DFT results

Task: estimate the r²SCAN result for K2AgRhF6 [Fm-3m].
Answer: mass per unit volume 4.214 g cm⁻³, average nearest-neighbor distance ⟨d_NN⟩ 2.231 Å, unit-cell edge length a 8.596 Å and average distance from the K site to its 12 nearest neighbors 3.043 Å

Q: What does HSE give for K2NiF4-type Rb2MnF4 (remark: not the ground state)?
A: The mass per unit volume is 3.955 g cm⁻³, the average nearest-neighbor distance ⟨d_NN⟩ is 2.318 Å, the unit-cell edge length a is 4.264 Å, the cell parameter along the c axis is 13.94 Å and the average distance from the Mn site to its 6 nearest neighbors is 2.126 Å.
As measured, it has a density of 3.95 g/cm³ (K2NiF4 type, 293 K, pycnometry) and a = 4.25, c = 13.92 Å (tetragonal, X-ray powder diffraction).

Q: What does r²SCAN give for CrZrWN3 [P3m1]?
A: The mass per unit volume is 10.03 g cm⁻³, the average nearest-neighbor distance ⟨d_NN⟩ is 2.126 Å, the unit-cell edge length a is 2.885 Å, the cell parameter along the c axis is 8.473 Å and the average distance from the Zr site to its 6 nearest neighbors is 2.348 Å.

Q: What does r²SCAN give for LaPt2Al3 [P6/mmm]?
A: The mass per unit volume is 9.088 g cm⁻³, the average nearest-neighbor distance ⟨d_NN⟩ is 2.730 Å, the unit-cell edge length a is 5.541 Å, the cell parameter along the c axis is 4.192 Å and the average distance from the La site to its 18 nearest neighbors is 3.382 Å.

Q: What does r²SCAN give for SrMgAuAg [R3m]?
A: The mass per unit volume is 6.803 g cm⁻³, the average nearest-neighbor distance ⟨d_NN⟩ is 2.883 Å, the unit-cell edge length a is 4.704 Å, the cell parameter along the c axis is 15.93 Å and the average distance from the Sr site to its 14 nearest neighbors is 3.555 Å.

Q: What does r²SCAN give for Ga4AlN4As [I-4m2]?
A: The mass per unit volume is 5.580 g cm⁻³, the average nearest-neighbor distance ⟨d_NN⟩ is 2.004 Å, the unit-cell edge length a is 3.333 Å, the cell parameter along the c axis is 23.40 Å and the average distance from the N site to its 4 nearest neighbors is 1.970 Å.

Task: estimate the r²SCAN result for Cs3RbH4Po4 [Imm2].
Answer: mass per unit volume 4.981 g cm⁻³, average nearest-neighbor distance ⟨d_NN⟩ 2.416 Å, unit-cell edge length a 6.275 Å, b 13.00 Å, cell parameter along the c axis 10.82 Å and mean Rb–neighbor distance (4 nearest neighbors) 3.245 Å

Q: What does r²SCAN give for Sb2Te2Se [P21/m]?
A: The mass per unit volume is 5.929 g cm⁻³, the average nearest-neighbor distance ⟨d_NN⟩ is 2.809 Å, the unit-cell edge length a is 6.521 Å, the b is 4.219 Å, the cell parameter along the c axis is 11.94 Å and the conventional-cell β is 100.0 degrees.

Task: estimate the HSE result for BaYNO [P4/mmm].
Answer: mass per unit volume 5.933 g cm⁻³, average nearest-neighbor distance ⟨d_NN⟩ 2.556 Å, unit-cell edge length a 3.615 Å, cell parameter along the c axis 5.488 Å and average distance from the Ba site to its 6 nearest neighbors 2.619 Å

Q: What does HSE give for Ba2STe [R3m]?
A: The mass per unit volume is 4.761 g cm⁻³, the average nearest-neighbor distance ⟨d_NN⟩ is 3.300 Å, the unit-cell edge length a is 4.646 Å, the cell parameter along the c axis is 24.31 Å and the d_min(Ba–any atom) is 3.233 Å.

Task: estimate the r²SCAN result for ordered Mg0.5Zn1.5Ni [P6/mmm].
Answer: mass per unit volume 6.637 g cm⁻³, average nearest-neighbor distance ⟨d_NN⟩ 2.522 Å, unit-cell edge length a 4.939 Å, cell parameter along the c axis 4.000 Å and average distance from the Ni site to its 6 nearest neighbors 2.456 Å

Q: What does HSE give for chalcopyrite ZnGeSb2?
A: The mass per unit volume is 5.528 g cm⁻³, the average nearest-neighbor distance ⟨d_NN⟩ is 2.648 Å, the unit-cell edge length a is 6.139 Å, the cell parameter along the c axis is 12.16 Å and the average distance from the Sb site to its 4 nearest neighbors is 2.650 Å.